First-principles data

W(110) (clean surface), reaction HfCp(OMe)3 → C8H13HfO3* + H* (by C-H scission; HfCp(OMe)3 = (cyclopentadienyl)trimethoxohafnium) at a full inhibitor layer of butanethiol (bound by BuSH → C4H9* + S* + ½ H2; 2.7 per nm²), 1.48 nm² cell
functional: r2SCAN+rVV10
Bader partial charge on the reacting W atom in the transition-state structure: 0.34 e
Bader partial charge on the reacting C atom in the transition-state structure: 0.41 e
Bader partial charge on the reacting H atom in the transition-state structure: -0.20 e